La2AlSi (space group P21/m), (100) surface, 11.7 Å film; HSE06; work function Φ: 3.53 eV
hexagonal TiCuAl (11-20) surface (space group P-6m2), thickness t = 10.5 Å; PBEsol; work function Φ: 4.44 eV
rhombohedral Mg2Pb3S4Se (11-20) surface (space group R-3m), thickness t = 8.0 Å; vdW-DF-cx (remark: doubtful: the cells may differ in a second way, such as a distortion that only some of them made, so their differences needn't come from the stated change); E_vac − E_CBM: 3.19 eV
half-Heusler NbCoGe; r2SCAN; volume per atom: 15.2 A^3/atom